Calculations on a nearest-neighbor V_{O}–Al_{Si} pair in α-quartz SiO2 (spin state with total moment 1 μB for defect charge 0 and 0 μB for defect charge -1) with r2SCAN + one-dimensional multiphonon theory with HSE06 coupling (remark: one charge is never the lowest (negative U); such values missed their lab check badly, and real capture can be far faster) yield a σn (direct multiphonon, 300 K, q = 0) of 3.1e-17 cm².
With LAK with a full core hole on r2SCAN geometries, we obtain for an O atom (of a hydroxyl; neighbours Zn at 2.03 Å (which has 3 O), In at 2.23 Å (6 O); H at 0.985 Å; 0.98 Å from the defect) at interstitial H (charge +1; as a hydroxyl; nearest metals Zn at 2.4 Å, In at 2.6 Å, Zn at 2.8 Å, Ga at 3.2 Å and Ga at 3.4 Å) in amorphous phase of In-Ga-Zn-O with 3:2:1 cation stoichiometry (1 eV smearing, energy calibration from the experimental ZnO peak position) (remark: not checked against measurements; a learned potential made the glass) an O K-edge XANES peak height (absolute cross section, peak 1 of 3) of 0.91 Mb, a cross section at the 2nd of 3 maxima in the O K-edge NEXAFS of 1.07 Mb and a σ_peak (O K-edge XAS, peak 3 of 3) of 0.38 Mb.
Calculations on an isolated slab of 8 cation layers cleaved from bulk rutile GeO2 (P42/mnm) along the (110) plane (adsorbate-free) with one-shot HSE06 on r2SCAN+rVV10 orbitals and geometries (remark: this method missed its lab check; the k-mesh can miss a band edge) yield an ionization energy from the bulk VBM averaged over both surfaces of 9.37 eV.
Calculations on Al on In's site next to Mg on In's site in bixbyite In2O3 (Ia-3) (charge 0, spin 1/2, on the In site with 6 O at a mean 2.18 Å and the In site with 6 O at a mean 2.19 Å, about C1 symmetry, nucleus: O with 1 Al at 1.97 Å and 2 In at 2.26 to 2.35 Å, with the most spin) with PBEsol on HSE06 geometries (remark: a lower, rearranged state exists) yield an a_iso(¹⁷O) of -22.6 MHz, a ¹⁷O dipolar hyperfine coupling T (A∥ = a_iso + 2T) of -80.2 MHz, a quadrupolar coupling constant χ of oxygen-17 of -7.35 MHz and a net spin within the atom's Voronoi cell of 0.542 electrons.
Calculations on Ga on Al's site near the interface of Al2O3 on Al0.25Ga0.75N(0001) (1.2 Å into the amorphous Al2O3 from interface 2, the N face, (000-1), of Al0.25Ga0.75N against Al2O3, at a site bonded to 1 N + 4 O) with TASK (remark: one site in one model; shallow levels aren't counted) yield a thermodynamically stable charge state for all Fermi levels in the Al0.25Ga0.75N gap of 0.00 e.
Calculations on a nearest-neighbor Zn_{Sn}–Sb_{Sn} pair in rutile SnO2 (most stable geometry for each charge state) with HSEsol (remark: not checked against measurements) yield a minimum principal component of the elastic dipole tensor, charge state -1, Fermi level at the valence band maximum (positive for expansion) of -4.1 eV, a middle of the three eigenvalues of the elastic dipole P, charge state q = -1, Fermi level pinned at the VBM, P > 0 for expansion of -2.1 eV and a highest principal component of the elastic dipole tensor, P_max (charge state -1, Fermi level at the valence band maximum, positive for expansion of the host) of -1.7 eV.
Calculations on the open ledge with line direction [11-2] on the (111)-oriented surface of Ni (Fm-3m, cubic) (obtained from the unreconstructed stepped (243) surface with single-layer steps and 7.3 Å terraces) with LDA on rescaled PBEsol geometries (remark: such dipoles came out smaller than the few measured ones) yield an electric dipole moment of one repeat length of step (positive for work function change ΔΦ < 0) of 0.311 D.
Calculations on a nearest-neighbor Zr_{Hf}–La_{Hf} pair in m-HfO2 (charge 0, spin 1/2, about C1 symmetry, nucleus: Hf with 7 O at 2.03 to 2.22 Å, 3.12 Å from the atom with the most spin) with r2SCAN on HSE06 geometries (remark: the isotropic part lacks core polarization) yield a ¹⁷⁷Hf isotropic hyperfine parameter a_iso of -7.62 MHz and a ¹⁷⁷Hf dipolar HFC A_dip (A∥ = A_iso + 2A_dip) of -0.34 MHz.